Simulation summary

compound, case, theory, result
first-formed intermediate in the aqueous reaction of HF2⁻ with the SiGe model cluster Si(GeH3)(OH)2-GeH3 that breaks the silicon–germanium bond, "1 further explicit water, etchant at 1 mol/L, associative path; at this point: adduct", B3LYP-D4/C-PCM, d(Si–Ge) for the bond to the leaving group 2.403 Å; new-bond length d(Si–F) 1.773 Å; angle of the new bond relative to the bond to the leaving group 88 deg
"the third transition state in the aqueous cleavage of the Si-Ge bond of SiH-Ge at a corner of a ten-atom cage cut from silicon and capped with H, as on a (111) face, with Si elsewhere (a cluster model of SiGe) by HF", "3 further explicit waters, etchant at 1 mol/L, associative path; at this point: H transfer", B3LYP-D4/C-PCM, d(Si–Ge) for the bond to the leaving group 3.761 Å; absolute value of the imaginary frequency 1258 1/cm
"intermediate in the aqueous oxidation of the Si-Ge bond of Si(OH)2-Ge on an edge of a ten-atom cage cut from silicon and capped with H, as on a (100) face, with Si elsewhere (a cluster model of SiGe) by HO2⁻", "3 further explicit waters, etchant at 1 mol/L, multistep oxidation; at this point: adduct", B3LYP-D4/C-PCM, d(Si–Ge) for the bond to the leaving group 2.584 Å
the third transition state in the aqueous cleavage of the Si-Ge bond of SiF3-Ge(GeH3)3 (a cluster model of SiGe) by F⁻, "3 further explicit waters, etchant at 1 mol/L, associative path; at this point: Si-Ge breaks", B3LYP-D4/C-PCM, d(Si–Ge) for the bond to the leaving group 3.699 Å; absolute value of the imaginary frequency 36 1/cm
transition state in the aqueous oxidation of the Si-Ge bond of Si(GeH3)3-GeH3 (a cluster model of SiGe) by H2O2 with HF, "3 further explicit waters, etchant at 1 mol/L, its parts already together, one-step oxidation; at this point: Si-O forms, Ge-O forms, Si-Ge breaks, O-O breaks and 4 H transfers", B3LYP-D4/C-PCM, "d(Si–Ge) for the bond to the leaving group 2.496 Å; absolute value of the imaginary frequency 538 1/cm; incipient Si–O bond length 1.838 Å; ∠(forming bond, bond to LG) 73 deg"
"the first transition state in the aqueous cleavage of the Si-Ge bond of Si(OH)-Ge at a corner of a ten-atom cage cut from silicon and capped with H, as on a (111) face, with Si elsewhere (a cluster model of SiGe) by water", "3 further explicit waters, in pure water, direct path with no adduct; at this point: Si-O forms, Si-Ge breaks and H transfer", B3LYP-D4/C-PCM, "d(Si–Ge) for the bond to the leaving group 2.782 Å; absolute value of the imaginary frequency 581 1/cm; incipient Si–O bond length 1.838 Å; ∠(forming bond, bond to LG) 176 deg"